Calculated properties

Within DFT-r2SCAN, neutral interstitial gallium in In₁₂GaSn₃ [P4/mmm] (pure-element reservoirs, 32-atom supercell) is found to have a formation energy of 0.40 eV.

Within DFT-HSE06, S substituting for O (site 4 of 4) in BaRuO4 [P21/c] (1 in 16) is found to have a substitution energy E_sub of 1.78 eV.

Within DFT-r2SCAN, YCuPb(101̄0) [P6₃mc] (3.9-Å-thick slab) is found to have an E_surf of 1.22 J m-2.

Within DFT-HSE06, a neutral indium vacancy (5-fold site) in Cd₂In₂O₅ [R3m] (36-atom supercell) (remark: doubtful: the k-mesh, or the interpolation on it, may be too coarse) is found to have a calculated energy gap between occupied and unoccupied states of 0.074 eV.

Within PET-OMat-S (machine-learned potential), copper at the indium position in silver indium diselenide [R3̄m] (1 out of 7) is found to have a substitution energy E_sub of 1.47 eV.

Within DFT-HSE06, silver at the magnesium position in MgLaSn [P6₃/mmc] (1 out of 12) is found to have an electronic DOS in a window of about ±0.4 eV centered on the Fermi energy of 0.425 states/eV per atom.

Within r2SCAN+D3(BJ), tin at the selenium position (site 2 of 2) in 4Hb-tantalum diselenide [P6₃/mmc] (1 out of 24) is found to have a substitution energy E_sub of 2.72 eV.

A neutral O vacancy (site 3 of 8) in Ag2Te3Mo3O16 [C2] (24-atom cell) was studied in DFT-PBEsol, where its total spin magnetic moment of the cell equals 2 μ_B.

A neutral tantalum vacancy in TaCuGaAl [Pmmm] (32-atom supercell) was studied in DFT-r2SCAN, where its average outward breathing displacement of the defect's nearest neighbours equals -0.070 Å and its maximum atomic displacement in the host lattice equals 0.111 Å.

magnesium tetraboride [Pnma] was studied in PBEsol+D4, where its calculated widest gap in the density of states around EF equals 0.341 eV and its calculated energy gap between occupied and unoccupied states equals 0.341 eV.

Within DFT-HSE06, CdGePAs [Cc] is found to have an average volume per atom of 23.8 Å3/atom.

A (010)-cut slab of Ce₂Ru₂Al (thickness t ≈ 10 Å) was studied in HSE12s, where its electronic DOS in a window of about ±0.2 eV centered on the Fermi energy equals 0.844 states/eV per atom.

LaPtBN(100) [P4/nmm] (9.5-Å-thick slab) was studied in PET-OMAD-S (machine-learned potential), where its E_surf equals 1.38 J m-2.

Neutral antisite indium on the gallium sublattice in famatinite-type In₀.₇₅Ga₀.₂₅As (pure-element reservoirs, 32-atom supercell) was studied in DFT (LDA) (remark: doubtful: it includes the strain energy of another functional's geometry), where its formation energy equals 0.11 eV.

strontium hexafluorotitanate [R3̄m] was studied in r2SCAN+SOC, where its conduction-band effective mass equals 5.19 mₑ.

A two-dimensional (2D) nanosheet of TiMo₂S₆ [Cm] (thickness of 2 layers) was studied in HISS, where its calculated minimum direct energy gap equals 0.615 eV.